Compound	Case	Method	Remark	Equilibrium defect charge state for E_F at the monoclinic HfO2 VBM [e]	Stable charge state for a Fermi level at the conduction band bottom of monoclinic HfO2 [e]
V_O with 2 added H near the m-HfO2(001)/a-SiO2 interface	distance to interface 1 = 0.2 Å, in m-HfO2	TASK	one site in one model; shallow levels aren't counted; the passivant doesn't stay bonded at the defect; the defect moves or rebonds away from this site; a nearby site is lower; a lower state of another sort isn't counted; includes a wider rearrangement of the stack	4	-2